First-principles data

## LiNiAl₅ in P4/mmm, tetragonal
r2SCAN results
D_calc: 3.10 g/cm3
cohesion energy: 3.74 eV/atom
electronic density of states at the Fermi level N(EF): 0.289 per eV per atom

## PbF3 in R-3
r2SCAN results
D_calc: 6.01 g/cm3
ΔE vs. competing phases: 33 meV per atom
cohesion energy: 3.64 eV/atom

## Rb₂CuIrF₆ in Fm3̄m, cubic
r²SCAN+rVV10 results
D_calc: 6.20 g/cm3
ΔE vs. competing phases: 155 meV per atom
cohesion energy: 4.04 eV/atom

## OsO2Cl in P4/mmm
r2SCAN results
D_calc: 6.28 g/cm3
ΔE vs. competing phases: 106 meV per atom
cohesion energy: 4.63 eV/atom
electronic density of states at the Fermi level N(EF): 0.21 per eV per atom

## Li₄FeSb₂ in P4₂22, tetragonal
r2SCAN results
D_calc: 4.23 g/cm3
ΔE vs. competing phases: 136 meV per atom
cohesion energy: 2.73 eV/atom

## LiPCl6 in R-3
r2SCAN results
D_calc: 2.39 g/cm3
ΔE vs. competing phases: 137 meV per atom
cohesion energy: 2.53 eV/atom

## sodium orthoniobate (Na₃NbO₄) in C2/m, monoclinic
r²SCAN+rVV10 results
D_calc: 3.32 g/cm3
cohesion energy: 5.12 eV/atom
expt.: Na3NbO4 (monoclinic, C2/m): density 3.84 g/cm³

## wolframite-type scandium niobate in P2/c, monoclinic
r²SCAN+rVV10 results
D_calc: 4.84 g/cm3
ΔE vs. competing phases: -54 meV per atom
cohesion energy: 7.14 eV/atom

## BeF2 in Cc
r²SCAN+rVV10 results
D_calc: 1.65 g/cm3
ΔE vs. competing phases: 30 meV per atom
cohesion energy: 5.38 eV/atom
expt.: BeF2 (amorphous, glass): density 1.99 g/cm³; BeF2 (phase not stated): cohesive energy 359.4 kcal/mol

## tin(II) oxalate (SnC₂O₄) in C2/c, monoclinic
r²SCAN+rVV10 results
D_calc: 3.68 g/cm3
ΔE vs. competing phases: 170 meV per atom
cohesion energy: 5.59 eV/atom

## AlBS₄ in C2/m, monoclinic
r2SCAN results
D_calc: 2.75 g/cm3
ΔE vs. competing phases: 113 meV per atom
cohesion energy: 4.23 eV/atom

## WI₂F₆ in Cmmm, orthorhombic
optB86b-vdW results
D_calc: 4.91 g/cm3
ΔE vs. competing phases: 31 meV per atom
electronic density of states at the Fermi level N(EF): 0.12 per eV per atom

## AgAuBr2 in Pccm
vdW-DF-cx results
D_calc: 7.35 g/cm3
ΔE vs. competing phases: 20 meV per atom

## lithium tetrabromogallate (LiGaBr₄) in Cmcm, orthorhombic
rev-vdW-DF2 results
D_calc: 3.96 g/cm3
ΔE vs. competing phases: 19 meV per atom

## Fe2NiSi in F-43m
r2SCAN results
D_calc: 7.41 g/cm3
ΔE vs. competing phases: 13 meV per atom
cohesion energy: 4.97 eV/atom
electronic density of states at the Fermi level N(EF): 0.43 per eV per atom

## Sr₂H₃I in P3̄m1, trigonal
r²SCAN+rVV10 results
D_calc: 4.33 g/cm3
ΔE vs. competing phases: -3 meV per atom
cohesion energy: 3.10 eV/atom

## indium fluoride (InF₃) in R3̄c, rhombohedral
r2SCAN results
D_calc: 4.82 g/cm3
cohesion energy: 4.06 eV/atom
expt.: density 4.39 g/cm³ (hexagonal, 298 K), cohesive energy 4.31 eV per atom (heats of formation)

## Na2MgF4 in Pbca
r²SCAN+rVV10 results
D_calc: 2.90 g/cm3
cohesion energy: 4.45 eV/atom

## Sn5Te4 in P-3m1
r2SCAN results
D_calc: 6.46 g/cm3
cohesion energy: 2.95 eV/atom
electronic density of states at the Fermi level N(EF): 0.354 per eV per atom

## LiCdSb2 in P4/mmm
r2SCAN results
D_calc: 6.42 g/cm3
cohesion energy: 2.01 eV/atom
electronic density of states at the Fermi level N(EF): 0.474 per eV per atom

## lithium borocarbide (LiBC) in P6₃/mmc, hexagonal
r2SCAN results
D_calc: 2.17 g/cm3
ΔE vs. competing phases: -87 meV per atom
cohesion energy: 5.58 eV/atom

## Ca₃Hg₂ in P4/mbm, tetragonal
r2SCAN results
D_calc: 5.74 g/cm3
ΔE vs. competing phases: -1 meV per atom
cohesion energy: 1.95 eV/atom
electronic density of states at the Fermi level N(EF): 0.72 per eV per atom

## BaSr₂SiO in Imma, orthorhombic
r2SCAN results
D_calc: 4.30 g/cm3
ΔE vs. competing phases: 49 meV per atom
cohesion energy: 4.05 eV/atom

## ScRh₂Ge₂ in I4/mmm, tetragonal
r2SCAN results
D_calc: 7.94 g/cm3
ΔE vs. competing phases: 84 meV per atom
cohesion energy: 5.34 eV/atom
electronic density of states at the Fermi level N(EF): 0.48 per eV per atom